Relaxed structures from a DFT study of Ga on P's site in GaP (F-43m)

They can include metastable forms and reference structures, such as a clean host or a free molecule. Learned potentials proposed many of the starting structures, and made any amorphous part.

A periodic cell (Ga129P127), relaxed in r2SCAN:
256
Lattice="-10.9039 10.9039 10.9039 10.9039 -10.9039 10.9039 10.9039 10.9039 -10.9039" pbc="T T T"
Ga 12.375 9.428 -9.425
Ga 10.796 8.185 -8.184
Ga 8.161 10.871 -8.143
P 6.807 6.806 -6.806
P 12.233 6.824 -6.823
P 9.492 9.524 -6.76
P 6.81 12.269 -6.81
Ga 10.902 5.451 -5.451
Ga 8.142 8.174 -5.414
Ga 5.447 10.901 -5.446
P 6.814 4.089 -4.088
P 12.267 4.086 -4.086
P 4.085 6.817 -4.087
P 9.536 6.811 -4.083
P 6.79 9.543 -4.063
Ga 5.457 2.725 -2.725
Ga 10.905 2.725 -2.725
Ga 16.358 2.727 -2.727
Ga 2.728 5.458 -2.723
Ga 8.177 5.45 -2.722
Ga 13.631 5.456 -2.735
Ga 5.436 8.18 -2.71
Ga 10.904 8.178 -2.731
Ga 8.176 10.906 -2.723
Ga 5.453 13.627 -2.726
P 1.419 1.367 -1.368
P 6.818 1.364 -1.364
P 12.266 1.361 -1.361
P 17.725 1.355 -1.356
P 4.095 4.098 -1.367
P 9.543 4.089 -1.363
P 14.994 4.089 -1.366
P 1.361 6.818 -1.363
P 6.815 6.819 -1.362
P 12.269 6.815 -1.367
P 4.079 9.545 -1.354
P 9.542 9.542 -1.365
P 1.362 12.269 -1.363
P 6.814 12.267 -1.36
P 4.091 14.989 -1.368
Ga 2.706 19.099 -0.122
Ga 5.446 0.003 -0.002
Ga 10.9 -0.001 0.001
Ga 16.351 -0.005 0.005
Ga 2.762 2.749 0.03
Ga 8.18 2.728 -0.001
Ga 13.628 2.726 -0.002
Ga 0.005 5.458 0.005
Ga 5.459 5.458 0.003
Ga 10.906 5.454 -0.003
Ga 2.723 8.181 0.005
Ga 8.179 8.182 -0.002
Ga 0.001 10.907 0
Ga 5.449 10.908 0.003
Ga 2.725 13.635 0
P 6.809 -1.36 1.361
P 12.263 -1.365 1.365
P 17.711 -1.369 1.368
P -1.355 1.357 1.415
P 4.142 1.414 1.377
P 9.538 1.362 1.362
P 14.991 1.362 1.361
P 1.369 4.098 1.368
P 6.84 4.114 1.361
P 12.266 4.088 1.36
P -1.362 6.818 1.361
P 4.09 6.818 1.364
P 9.55 6.825 1.359
P 1.365 9.545 1.365
P 6.815 9.544 1.362
P -1.362 12.269 1.362
P 4.088 12.271 1.365
P 1.361 14.997 1.361
Ga 5.42 -2.711 2.712
Ga 10.898 -2.728 2.728
Ga 16.351 -2.736 2.736
Ga 8.171 0 2.725
Ga 13.628 -0.006 2.723
Ga 2.709 0.118 2.713
Ga 10.902 2.724 2.722
Ga 16.352 2.721 2.727
Ga 5.488 2.762 2.729
Ga 13.63 5.449 2.722
Ga -2.721 5.457 2.727
Ga 2.736 5.458 2.736
Ga 8.194 5.467 2.724
Ga 0.006 8.18 2.723
Ga 5.454 8.181 2.726
Ga 10.909 8.181 2.723
Ga 2.728 10.909 2.728
Ga 8.177 10.907 2.724
Ga 0 13.635 2.725
Ga 5.447 13.64 2.727
Ga 2.711 16.386 2.714
Ga 0.031 2.747 2.761
P 6.797 -4.078 4.078
P 12.265 -4.09 4.091
P 9.536 -1.365 4.088
P 14.99 -1.364 4.09
P 4.07 -1.33 4.073
P 1.376 1.415 4.146
P 6.818 1.368 4.092
P 12.263 1.353 4.079
P -1.366 4.097 4.094
P 4.097 4.098 4.098
P 9.541 4.089 4.085
P 14.992 4.086 4.084
P -4.086 6.816 4.084
P 1.364 6.818 4.091
P 6.817 6.819 4.087
P 12.268 6.813 4.085
P -1.353 9.545 4.079
P 4.092 9.543 4.092
P 9.541 9.543 4.086
P 1.365 12.271 4.089
P 6.814 12.271 4.089
P -1.368 14.987 4.093
P 4.079 15.009 4.079
Ga 5.445 -5.445 5.445
Ga 2.711 -2.713 5.423
Ga 8.167 -2.726 5.446
Ga -0.003 0.002 5.448
Ga 5.446 0.001 5.448
Ga 10.9 -0.003 5.449
Ga 13.629 2.71 5.436
Ga 10.907 5.445 5.445
Ga -2.71 8.179 5.436
Ga 8.182 8.176 5.446
Ga -5.445 10.901 5.445
Ga 2.727 13.639 5.448
Ga 10.898 -5.451 5.451
Ga 16.349 -5.456 5.456
Ga 13.627 -2.725 5.454
Ga -2.725 2.725 5.457
Ga 8.18 2.726 5.453
Ga 2.729 2.763 5.49
Ga 0.003 5.458 5.459
Ga 5.456 5.46 5.456
Ga 2.726 8.181 5.454
Ga 0.003 10.907 5.45
Ga 5.453 10.909 5.453
Ga -2.726 13.626 5.454
P 6.813 -6.813 6.813
P 12.274 -6.813 6.813
P 4.079 -4.079 6.8
P 9.537 -4.089 6.814
P 1.361 -1.361 6.811
P 6.814 -1.362 6.814
P 12.264 -1.362 6.815
P -1.364 1.364 6.819
P 4.092 1.368 6.82
P 9.54 1.36 6.814
P 14.99 1.362 6.814
P -4.088 4.088 6.814
P 1.361 4.115 6.841
P 6.815 4.09 6.815
P 12.265 4.063 6.789
P -6.807 6.806 6.806
P -1.363 6.818 6.815
P 4.088 6.82 6.818
P 9.537 6.809 6.806
P -4.064 9.543 6.789
P 1.363 9.543 6.815
P 6.817 9.534 6.816
P -1.361 12.267 6.815
P 4.09 12.27 6.815
Ga 13.633 5.414 8.14
Ga -5.416 8.175 8.141
Ga 10.905 -8.168 8.168
Ga 8.176 -5.453 8.176
Ga 5.447 -2.727 8.169
Ga 10.901 -2.724 8.176
Ga 2.725 0 8.173
Ga 8.176 -0.001 8.176
Ga 13.626 0.002 8.179
Ga -0.002 2.729 8.181
Ga 5.453 2.726 8.181
Ga 10.902 2.723 8.175
Ga 8.179 5.447 8.179
Ga -2.724 5.451 8.178
Ga 2.725 5.468 8.194
Ga 10.934 8.143 8.155
Ga -0.002 8.182 8.18
Ga 5.448 8.177 8.182
Ga -8.142 10.875 8.154
Ga -2.724 10.905 8.176
Ga 2.724 10.906 8.177
Ga 8.173 10.903 8.171
P 9.549 -6.82 9.547
P 6.814 -4.09 9.538
P 4.089 -1.365 9.537
P 9.541 -1.362 9.541
P 1.362 1.363 9.539
P 6.815 1.36 9.541
P -1.364 4.09 9.544
P 4.086 4.09 9.542
P 9.54 4.085 9.54
P -4.086 6.812 9.536
P 6.809 6.81 9.538
P 12.279 6.759 9.488
P -6.761 9.528 9.489
P -1.366 9.541 9.542
P 4.087 9.543 9.542
P 9.546 9.487 9.543
P 1.359 6.825 9.551
Ga 8.174 -8.173 10.904
Ga 5.454 -5.454 10.899
Ga 2.728 -2.728 10.899
Ga 8.177 -2.724 10.901
Ga 0 0 10.901
Ga 5.45 -0.003 10.9
Ga -2.728 2.728 10.905
Ga 2.722 2.725 10.902
Ga 8.176 2.723 10.902
Ga 5.447 5.446 10.907
Ga -5.46 5.459 10.903
Ga -0.004 5.455 10.907
Ga 10.901 5.456 10.902
Ga 8.16 8.143 10.936
Ga -2.733 8.179 10.904
Ga 2.724 8.181 10.91
P -6.837 6.835 12.234
P 6.818 -6.817 12.273
P 4.092 -4.092 12.265
P 1.365 -1.365 12.263
P 6.815 -1.362 12.264
P -1.363 1.363 12.266
P 4.079 1.354 12.263
P -4.092 4.091 12.266
P 1.36 4.089 12.266
P 6.79 4.063 12.265
P -1.368 6.816 12.269
P 4.087 6.814 12.268
P 9.492 6.761 12.283
Ga 5.454 -2.726 13.626
Ga 2.723 -0.005 13.627
Ga 8.18 0.002 13.626
Ga -0.003 2.728 13.628
Ga 5.437 2.71 13.628
Ga 8.143 5.415 13.634
Ga -2.737 5.458 13.63
Ga 2.723 5.451 13.629
P 4.09 -1.364 14.989
P 1.361 1.363 14.989
P 6.815 1.362 14.989
P -1.367 4.09 14.993
P 4.085 4.087 14.991
Ga 5.456 -5.456 16.348
Ga 2.735 -2.736 16.349
Ga 0.005 -0.005 16.349
Ga 2.728 2.723 16.349
Ga -2.728 2.728 16.356
P 1.368 -1.368 17.709
P -1.356 1.356 17.723
P 4.095 1.368 17.709
Ga -0.161 0.172 21.631

A periodic cell (Ga129P127), relaxed in HSE06:
256
Lattice="-10.9302 10.9302 10.9302 10.9302 -10.9302 10.9302 10.9302 10.9302 -10.9302" pbc="T T T"
Ga 10.809 8.197 -8.197
Ga 8.174 10.894 -8.161
P 6.822 6.822 -6.821
P 12.263 6.839 -6.839
P 9.511 9.549 -6.773
P 6.825 12.299 -6.826
Ga 10.931 5.463 -5.463
Ga 5.46 10.927 -5.458
Ga 8.16 8.192 -5.425
P 6.831 4.097 -4.097
P 12.296 4.095 -4.094
P 4.094 6.832 -4.095
P 9.559 6.826 -4.093
P 6.806 9.565 -4.072
Ga 5.471 2.73 -2.73
Ga 10.932 2.731 -2.731
Ga 16.396 2.734 -2.734
Ga 2.734 5.471 -2.728
Ga 8.198 5.463 -2.728
Ga 13.664 5.469 -2.741
Ga 5.449 8.198 -2.715
Ga 10.93 8.198 -2.737
Ga 2.729 10.931 -2.73
Ga 8.196 10.931 -2.728
Ga 5.467 13.659 -2.732
P 1.424 1.372 -1.372
P 6.835 1.366 -1.366
P 12.296 1.364 -1.363
P 17.766 1.36 -1.36
P 4.104 4.106 -1.369
P 9.567 4.098 -1.365
P 15.03 4.099 -1.369
P 1.364 6.834 -1.365
P 6.831 6.834 -1.365
P 12.298 6.831 -1.37
P 4.089 9.567 -1.356
P 9.565 9.564 -1.367
P 1.366 12.298 -1.364
P 6.832 12.296 -1.363
P 4.103 15.024 -1.37
Ga 5.461 0.001 -0.001
Ga 10.927 -0.002 0.002
Ga 16.388 -0.004 0.004
Ga 8.201 2.734 0
Ga 13.661 2.733 -0.002
Ga 2.769 2.757 0.036
Ga 0.003 5.472 0.004
Ga 5.472 5.47 0.004
Ga 10.933 5.467 -0.003
Ga 2.729 8.2 0.006
Ga 8.199 8.201 -0.001
Ga 0.001 10.933 0.002
Ga 5.463 10.934 0.004
Ga 2.732 13.668 0.001
P 6.827 -1.365 1.365
P 12.293 -1.369 1.369
P 17.749 -1.372 1.372
P -1.37 1.37 1.424
P 4.156 1.419 1.38
P 9.562 1.364 1.367
P 15.026 1.365 1.365
P 1.372 4.111 1.372
P 6.857 4.124 1.365
P 12.296 4.098 1.364
P -1.366 6.834 1.365
P 4.101 6.834 1.368
P 9.574 6.841 1.363
P 1.368 9.567 1.369
P 6.832 9.566 1.366
P -1.365 12.298 1.367
P 4.098 12.301 1.369
P 1.364 15.033 1.365
Ga 1.511 -1.512 1.513
Ga 5.435 -2.72 2.721
Ga 10.925 -2.735 2.735
Ga 16.387 -2.744 2.745
Ga 8.192 0 2.733
Ga 13.66 -0.006 2.73
Ga 2.73 0.123 2.732
Ga 10.929 2.73 2.729
Ga 16.39 2.728 2.735
Ga 5.504 2.769 2.739
Ga -2.728 5.47 2.735
Ga 2.744 5.473 2.745
Ga 8.214 5.48 2.732
Ga 13.663 5.462 2.729
Ga 0.006 8.2 2.73
Ga 5.467 8.201 2.733
Ga 10.936 8.2 2.731
Ga -2.731 10.931 2.729
Ga 2.734 10.935 2.735
Ga 8.196 10.933 2.731
Ga 0 13.668 2.733
Ga 5.46 13.672 2.735
Ga 2.719 16.424 2.721
Ga 0.036 2.757 2.77
P 6.816 -4.09 4.09
P 12.295 -4.101 4.101
P 9.559 -1.369 4.099
P 15.026 -1.368 4.101
P 4.087 -1.334 4.089
P 6.836 1.37 4.104
P 12.293 1.356 4.09
P -1.37 4.106 4.105
P 4.108 4.108 4.109
P 9.564 4.098 4.096
P 15.028 4.095 4.095
P -4.096 6.832 4.095
P 1.367 6.834 4.102
P 6.834 6.835 4.098
P 12.297 6.829 4.096
P -1.357 9.567 4.09
P 4.1 9.565 4.101
P 9.564 9.565 4.096
P 1.368 12.301 4.099
P 6.83 12.299 4.1
P -1.371 15.023 4.104
P 4.089 15.044 4.09
P 1.379 1.42 4.158
Ga 2.719 -2.721 5.437
Ga 13.662 2.715 5.45
Ga -2.716 8.198 5.45
Ga 5.458 -5.459 5.459
Ga 10.925 -5.464 5.464
Ga 16.388 -5.47 5.471
Ga 8.188 -2.734 5.461
Ga 13.659 -2.733 5.468
Ga -0.002 0.001 5.463
Ga 5.464 -0.002 5.466
Ga 10.926 -0.003 5.464
Ga -2.731 2.73 5.471
Ga 8.201 2.732 5.468
Ga 2.738 2.77 5.505
Ga 0.003 5.47 5.473
Ga 5.47 5.472 5.471
Ga 10.933 5.458 5.46
Ga 2.732 8.201 5.468
Ga 8.202 8.196 5.46
Ga -5.458 10.927 5.46
Ga 0.003 10.934 5.464
Ga 5.464 10.935 5.465
Ga -2.733 13.659 5.468
Ga 2.734 13.672 5.461
P 6.829 -6.83 6.83
P 12.304 -6.829 6.829
P 4.089 -4.09 6.817
P 9.56 -4.1 6.831
P 1.364 -1.365 6.828
P 6.834 -1.367 6.835
P 12.294 -1.366 6.832
P -1.367 1.366 6.836
P 4.103 1.37 6.837
P 9.564 1.363 6.832
P 15.026 1.365 6.832
P -4.098 4.097 6.831
P 6.832 4.099 6.833
P 12.294 4.072 6.806
P -6.822 6.822 6.823
P -1.366 6.834 6.832
P 4.098 6.835 6.835
P 9.56 6.826 6.824
P -4.073 9.565 6.806
P 1.366 9.566 6.833
P 6.829 9.556 6.83
P -6.826 12.3 6.824
P -1.364 12.296 6.833
P 4.099 12.299 6.831
P 1.364 4.124 6.859
Ga 10.932 -8.184 8.184
Ga 8.195 -5.466 8.196
Ga 5.46 -2.734 8.189
Ga 10.927 -2.731 8.197
Ga 2.732 0 8.193
Ga 8.198 -0.002 8.199
Ga -0.001 2.734 8.202
Ga 5.467 2.732 8.202
Ga 10.929 2.728 8.196
Ga 13.668 5.425 8.161
Ga -2.73 5.463 8.199
Ga 2.731 5.481 8.215
Ga 8.199 5.459 8.2
Ga -5.426 8.192 8.161
Ga -0.002 8.201 8.2
Ga 5.459 8.196 8.203
Ga 10.966 8.161 8.173
Ga -8.161 10.895 8.173
Ga -2.729 10.931 8.196
Ga 2.731 10.933 8.197
Ga 8.185 10.928 8.185
P 12.309 6.773 9.51
P -6.774 9.55 9.511
P 9.57 -6.836 9.57
P 6.831 -4.1 9.561
P 4.098 -1.369 9.56
P 9.566 -1.366 9.566
P 1.366 1.365 9.563
P 6.832 1.363 9.565
P -1.366 4.098 9.568
P 4.096 4.099 9.566
P 9.564 4.094 9.564
P -4.094 6.827 9.56
P 1.362 6.841 9.575
P 6.825 6.826 9.561
P 9.56 9.506 9.56
P -1.369 9.564 9.566
P 4.096 9.565 9.565
Ga 10.703 -10.701 10.7
Ga -8.201 8.2 10.806
Ga 8.185 -8.185 10.932
Ga 5.464 -5.465 10.926
Ga 2.734 -2.735 10.926
Ga 8.197 -2.731 10.928
Ga 0.001 -0.001 10.928
Ga 5.463 -0.003 10.927
Ga -2.732 2.732 10.933
Ga 2.729 2.731 10.93
Ga 8.196 2.729 10.93
Ga -5.466 5.465 10.933
Ga -0.004 5.467 10.934
Ga 5.46 5.458 10.934
Ga 10.928 5.468 10.929
Ga -2.738 8.198 10.931
Ga 2.73 8.201 10.937
Ga 8.174 8.161 10.967
P 6.829 -6.83 12.305
P 4.1 -4.101 12.295
P 1.368 -1.369 12.293
P 6.832 -1.366 12.295
P -1.365 1.364 12.296
P 4.089 1.356 12.293
P -4.097 4.096 12.297
P 1.363 4.098 12.297
P 6.806 4.072 12.295
P -6.844 6.843 12.264
P -1.371 6.831 12.299
P 4.095 6.829 12.298
P 9.511 6.773 12.311
Ga 5.467 -2.733 13.66
Ga 2.729 -0.006 13.661
Ga -0.003 2.733 13.662
Ga 5.449 2.716 13.662
Ga 8.161 5.425 13.669
Ga -2.743 5.469 13.665
Ga 2.729 5.462 13.663
P 4.101 -1.368 15.026
P 1.364 1.365 15.027
P 6.831 1.365 15.027
P -1.37 4.099 15.03
P 4.094 4.096 15.028
Ga 5.47 -5.47 16.388
Ga 2.744 -2.744 16.388
Ga 0.003 -0.004 16.389
Ga -2.735 2.734 16.396
Ga 2.734 2.728 16.39
P 1.372 -1.372 17.75
P -1.36 1.36 17.766

A periodic cell (Ga129P127, net moment 2 μB), relaxed in HSE06:
256
Lattice="-10.9302 10.9302 10.9302 10.9302 -10.9302 10.9302 10.9302 10.9302 -10.9302" pbc="T T T"
P 6.832 6.832 -6.83
P 12.299 6.829 -6.831
P 9.563 9.563 -6.831
P 6.829 12.3 -6.831
Ga 10.936 5.466 -5.465
Ga 8.199 8.2 -5.463
Ga 13.664 8.193 -5.46
Ga 5.465 10.936 -5.465
Ga 8.193 13.665 -5.46
P 6.853 4.113 -4.109
P 12.297 4.098 -4.097
P 9.574 6.836 -4.103
P 4.113 6.853 -4.109
P 6.836 9.574 -4.103
P 4.098 12.298 -4.097
Ga 10.932 2.733 -2.73
Ga 16.394 2.733 -2.73
Ga 8.213 5.482 -2.724
Ga 13.663 5.465 -2.73
Ga 5.481 8.214 -2.724
Ga 10.937 8.204 -2.732
Ga 2.733 10.933 -2.73
Ga 8.203 10.938 -2.732
Ga 5.464 13.663 -2.73
Ga 2.733 16.395 -2.73
P 12.297 1.364 -1.366
P 17.758 1.364 -1.365
P 9.569 4.102 -1.364
P 15.028 4.099 -1.364
P 12.299 6.834 -1.365
P 6.904 6.905 -1.369
P 4.101 9.569 -1.364
P 9.595 9.596 -1.369
P 6.833 12.299 -1.365
P 4.098 15.029 -1.364
P 1.363 17.759 -1.365
P 6.847 1.351 -1.347
Ga 4.099 4.1 -1.285
P 1.35 6.847 -1.347
Ga 5.448 -0.003 0.011
Ga 10.931 0.001 0.002
Ga 2.646 2.647 -0.03
Ga 8.2 2.75 0.011
Ga 13.662 2.733 0
Ga 19.124 2.727 0.003
Ga -0.003 5.448 0.011
Ga 10.933 5.47 0.003
Ga 5.55 5.55 -0.029
Ga 2.749 8.2 0.011
Ga 8.244 8.245 0.007
Ga 0 10.931 0.002
Ga 5.47 10.933 0.003
Ga 2.732 13.662 0
Ga 2.727 19.125 0.003
P 6.83 -1.367 1.366
P 12.297 -1.367 1.367
P 4.075 1.353 1.371
P 9.564 1.367 1.366
P 15.029 1.368 1.365
P 20.484 1.359 1.371
P 1.352 4.075 1.371
P 6.845 4.123 1.372
P 12.297 4.098 1.366
P -1.368 6.83 1.366
P 4.122 6.846 1.372
P 9.573 6.839 1.371
P 15.028 6.83 1.365
P 1.367 9.565 1.366
P 6.839 9.573 1.371
P -1.368 12.297 1.367
P 4.097 12.297 1.366
P 1.367 15.03 1.365
P 6.829 15.029 1.365
P 1.358 20.485 1.371
Ga 5.465 -2.733 2.734
Ga 10.929 -2.731 2.734
Ga 16.393 -2.734 2.734
Ga 2.729 -0.014 2.742
Ga 8.194 0.003 2.731
Ga 13.661 0.004 2.729
Ga 19.121 -0.003 2.736
Ga -0.014 2.73 2.742
Ga 5.455 2.742 2.708
Ga 10.931 2.732 2.734
Ga 16.394 2.734 2.732
Ga -2.734 5.465 2.734
Ga 2.742 5.456 2.708
Ga 8.211 5.468 2.743
Ga 13.663 5.463 2.732
Ga 0.002 8.195 2.731
Ga 5.467 8.212 2.743
Ga 10.936 8.201 2.736
Ga -2.732 10.929 2.734
Ga 2.732 10.931 2.734
Ga 8.2 10.937 2.736
Ga 0.004 13.662 2.729
Ga 5.463 13.663 2.732
Ga -2.734 16.394 2.734
Ga 2.734 16.395 2.732
Ga -0.003 19.121 2.736
P 6.831 -4.1 4.1
P 12.296 -4.099 4.103
P 4.099 -1.376 4.106
P 9.562 -1.365 4.099
P 15.031 -1.358 4.094
P 1.363 1.363 4.099
P 6.824 1.373 4.085
P 12.297 1.366 4.1
P -1.376 4.1 4.106
P 4.098 4.099 4.091
P 9.573 4.098 4.106
P 15.029 4.099 4.1
P -4.1 6.831 4.1
P 1.373 6.824 4.085
P 6.834 6.835 4.099
P 12.298 6.828 4.1
P -1.365 9.563 4.099
P 4.097 9.574 4.106
P 9.564 9.565 4.099
P -4.099 12.296 4.103
P 1.366 12.297 4.1
P 6.828 12.299 4.1
P -1.358 15.032 4.094
P 4.098 15.029 4.1
Ga 5.464 -5.466 5.466
Ga 8.195 -2.731 5.465
Ga 13.661 -2.716 5.456
Ga -0.001 0 5.466
Ga 5.465 0.004 5.458
Ga 10.928 0.002 5.465
Ga 2.732 2.733 5.458
Ga 8.193 2.732 5.458
Ga 13.663 2.733 5.466
Ga -5.466 5.465 5.466
Ga 0.003 5.466 5.458
Ga 5.464 5.465 5.458
Ga 10.934 5.463 5.47
Ga -2.731 8.196 5.465
Ga 2.731 8.194 5.458
Ga 8.197 8.198 5.466
Ga 13.661 8.191 5.465
Ga 0.001 10.928 5.465
Ga 5.463 10.935 5.47
Ga 10.927 10.928 5.467
Ga -2.717 13.662 5.455
Ga 2.732 13.663 5.466
Ga 8.191 13.662 5.465
P 6.829 -6.831 6.833
P 4.099 -4.102 6.835
P 9.561 -4.098 6.834
P 1.37 -1.364 6.83
P 6.829 -1.363 6.829
P 12.295 -1.364 6.834
P -1.365 1.371 6.83
P 4.1 1.368 6.826
P 9.56 1.368 6.829
P -4.102 4.1 6.835
P 1.368 4.1 6.826
P 6.829 4.097 6.826
P 12.299 4.098 6.835
P -6.832 6.83 6.833
P -1.363 6.83 6.829
P 4.097 6.829 6.826
P 9.561 6.827 6.83
P -4.099 9.562 6.834
P 1.367 9.561 6.829
P 6.826 9.562 6.83
P 12.291 9.553 6.827
P -1.365 12.296 6.834
P 4.097 12.299 6.835
P 9.553 12.291 6.827
Ga 13.579 -5.383 8.117
Ga -5.383 13.579 8.117
Ga 8.195 -5.466 8.2
Ga 5.465 -2.73 8.197
Ga 10.917 -2.72 8.199
Ga 2.736 0.004 8.195
Ga 8.192 0.005 8.196
Ga 0.003 2.737 8.195
Ga 5.464 2.733 8.194
Ga 10.927 2.732 8.197
Ga -2.731 5.465 8.197
Ga 2.733 5.464 8.194
Ga 8.193 5.461 8.195
Ga -5.466 8.195 8.2
Ga 0.004 8.193 8.196
Ga 5.46 8.194 8.195
Ga 10.923 8.19 8.198
Ga -2.72 10.917 8.199
Ga 2.732 10.928 8.197
Ga 8.189 10.924 8.198
P 9.558 -6.835 9.566
P 6.83 -4.097 9.564
P 4.099 -1.364 9.563
P 9.555 -1.358 9.568
P 1.378 1.379 9.561
P 6.828 1.369 9.564
P 12.294 1.367 9.564
P -1.365 4.1 9.563
P 4.098 4.099 9.561
P 9.561 4.098 9.563
P -4.097 6.83 9.564
P 1.368 6.829 9.564
P 6.819 6.819 9.561
P 9.532 9.532 9.561
P -6.835 9.558 9.566
P -1.359 9.556 9.568
P 4.097 9.562 9.563
Ga 5.465 -5.465 10.93
Ga 2.734 -2.73 10.93
Ga 8.196 -2.733 10.932
Ga 0.019 0.02 10.931
Ga 5.465 0.001 10.93
Ga -2.73 2.735 10.93
Ga 2.738 2.738 10.931
Ga 8.196 2.732 10.93
Ga -5.466 5.465 10.93
Ga 0 5.465 10.93
Ga 5.459 5.46 10.931
Ga 10.927 5.463 10.93
Ga -2.734 8.197 10.932
Ga 2.732 8.197 10.931
Ga 8.177 8.178 10.932
Ga 5.463 10.927 10.93
Ga 10.883 10.883 10.937
P 6.83 -6.831 12.297
P 1.37 -1.362 12.298
P 6.83 -1.366 12.298
P -1.363 1.371 12.298
P 4.1 1.368 12.298
P 1.367 4.1 12.298
P 6.83 4.097 12.298
P -6.831 6.831 12.297
P -1.366 6.831 12.298
P 4.097 6.83 12.298
P 9.559 6.827 12.298
P 6.826 9.56 12.298
Ga 5.465 -2.737 13.659
Ga 2.734 0.001 13.664
Ga 0.001 2.734 13.664
Ga 5.466 2.731 13.664
Ga -2.738 5.466 13.659
Ga 2.73 5.467 13.664
P 4.095 -1.375 15.024
P 1.365 1.365 15.03
P -1.376 4.096 15.024
P 4.098 4.099 15.029
Ga 5.466 -0.017 16.385
Ga 2.732 2.733 16.391
Ga -0.017 5.466 16.385
Ga 5.464 5.464 16.391
P 4.083 1.344 17.751
P 1.343 4.084 17.751
Ga 2.715 -0.016 19.136
Ga -0.017 2.716 19.136
P 1.292 1.293 20.491
